DFT results

[r2SCAN meta-GGA] amorphous Ga2O3, O atom (bonded to 3 Ga; 2.88 Å from the defect) at interstitial H (charge -1; as H on metal; nearest metals Ga at 1.5 Å, Ga at 2.6 Å, Ga at 3.4 Å, Ga at 3.4 Å and Ga at 3.5 Å) (remark: such values missed their lab check; a learned potential made the glass; usually not the lowest form at this charge): nuclear quadrupole coupling constant C_Q of ¹⁷O = 4.05 MHz, asymmetry ηQ of the quadrupole coupling tensor = 0.59
[LAK on r²SCAN geometries] amorphous Ga-Zn oxide (Ga:Zn = 5:1), O atom (bonded to 2 Ga and 1 Zn; 3.94 Å from the defect) at an O vacancy holding two H (charge +2; as one H on metal and a hydroxyl; the missing O was bonded to 3 Ga; nearest metals Ga at 1.8 Å, Ga at 2.0 Å, Ga at 2.2 Å, Ga at 3.1 Å and Zn at 3.6 Å) (remark: such values missed their lab check; a learned potential made the glass): nuclear quadrupole coupling constant C_Q of ¹⁷O = 4.85 MHz
[r2SCAN meta-GGA] gallium zinc oxide (amorphous, 1 Ga per 5 Zn), O atom (bonded to 1 Ga and 3 Zn; 3.76 Å from the defect) at an O vacancy (charge +2; the missing O was bonded to 4 Zn; nearest metals Zn at 2.1 Å, Zn at 2.4 Å, Zn at 2.5 Å, Zn at 2.5 Å and Zn at 3.0 Å) (remark: such values missed their lab check; a learned potential made the glass): nuclear quadrupole coupling constant C_Q of ¹⁷O = -2.03 MHz, asymmetry ηQ of the quadrupole coupling tensor = 0.81
[LAK on r²SCAN geometries] amorphous Ga-Zn oxide (Ga:Zn = 2:1), O atom (bonded to 2 Ga and 2 Zn; 2.72 Å from the defect) at an O vacancy (charge 0; the missing O was bonded to 2 Ga and 1 Zn; nearest metals Ga at 1.5 Å, Ga at 1.5 Å, Zn at 2.3 Å, Ga at 2.9 Å and Ga at 3.3 Å) (remark: such values missed their lab check; a learned potential made the glass): nuclear quadrupole coupling constant C_Q of ¹⁷O = 3.40 MHz
[HSE06 on r²SCAN geometries] amorphous In-Ga-Zn oxide (In:Ga:Zn = 2:3:1), O atom (of a hydroxyl; neighbours Ga at 1.87 Å (which has 4 O), In at 2.26 Å (5 O), In at 2.45 Å (5 O); H at 1.032 Å; 1.03 Å from the defect) at interstitial H (charge -1; as a hydroxyl; nearest metals Ga at 2.3 Å, Ga at 2.4 Å, In at 2.7 Å, In at 2.8 Å and In at 3.0 Å) (remark: such values missed their lab check; a learned potential made the glass; metals trap two of the electrons, and in HSE06 such forms are almost never as stable as charge +1; includes a lasting rearrangement of the glass): nuclear quadrupole coupling constant C_Q of ¹⁷O = 3.88 MHz, asymmetry ηQ of the quadrupole coupling tensor = 0.59
[LAK on r²SCAN geometries] amorphous mixed oxide of indium, gallium and zinc in the atomic proportions 1:2:1, O atom (bonded to 1 In, 2 Ga and 1 Zn; 2.87 Å from the defect) at interstitial H (charge -1; as a hydroxyl; nearest metals Zn at 2.3 Å, Ga at 2.6 Å, In at 2.7 Å, In at 2.7 Å and In at 2.8 Å) (remark: such values missed their lab check; a learned potential made the glass; metals trap two of the electrons, and in HSE06 such forms are almost never as stable as charge +1; includes a lasting rearrangement of the glass): nuclear quadrupole coupling constant C_Q of ¹⁷O = 2.78 MHz
[LAK on r²SCAN geometries] amorphous In-Zn oxide (In:Zn = 2:1), O atom (bonded to 3 In and 1 Zn; 3.77 Å from the defect) at an O vacancy holding one H (charge -1; as H on metal; the missing O was bonded to 2 In and 1 Zn; nearest metals In at 1.4 Å, In at 2.0 Å, Zn at 3.1 Å, Zn at 3.2 Å and In at 3.7 Å) (remark: such values missed their lab check; a learned potential made the glass; metals trap two of the electrons, and in HSE06 such forms are almost never as stable as charge +1; includes a lasting rearrangement of the glass; the sign means little, as η is near 1): nuclear quadrupole coupling constant C_Q of ¹⁷O = 3.17 MHz
[HSE06 on r²SCAN geometries] indium gallium oxide (amorphous, 1 In per 2 Ga), O atom (bonded to 2 In and 1 Ga; 3.89 Å from the defect) at an O vacancy with two H 3.5 and 4.1 Å away (charge 0; as two H on metals; the missing O was bonded to 1 In and 2 Ga; the metals nearest to the vacant site are Ga at 2.0 Å, In at 2.0 Å, Ga at 2.3 Å, In at 3.0 Å and In at 3.5 Å) (remark: such values missed their lab check; a learned potential made the glass): nuclear quadrupole coupling constant C_Q of ¹⁷O = 5.95 MHz